Simulation summary

| Compound | Space group | System | Method | Remark | Highest Γ-point phonon frequency [cm-1] |
|---|---|---|---|---|---|
| WRu2Zn | Fm-3m | at 2.5 GPa | vdW-DF3-opt1 | without LO-TO splitting | 247 |
| Cs3Ta2BiO9 | P-3m1 | - | MACE-MPA-0 (machine-learned potential) | without LO-TO splitting | 666 |
| Ag2WS4 | I-42m | on the lattice of Ag2WSe4 | rVV10 | without LO-TO splitting | 422 |
| Ga5P2As2Sb | R3m | - | PBEsol | without LO-TO splitting | 358 |
| Sc2HfIn3 | P4/mmm | - | PBEsol | without LO-TO splitting | 206 |
| TaNb2CN2 | Cm | - | PBEsol | without LO-TO splitting | 659 |
| L12 HfPt3 | Pm-3m | - | LDA | without LO-TO splitting | 173 |
| NaAu3ZrSe4 | P-43m | - | PET-OMat-S+D3(BJ) (machine-learned potential) | without LO-TO splitting | 266 |
| CoPdNi4 | P3m1 | - | EAM (force field) | without LO-TO splitting | 306 |
| Pt3Rh | Pm-3m | at 4 GPa | r²SCAN | without LO-TO splitting | 212 |
| BAl3P3As | Pmm2 | - | PBEsol | without LO-TO splitting | 620 |
| stannite Cu2CdSnS4 | - | - | r²SCAN | without LO-TO splitting | 346 |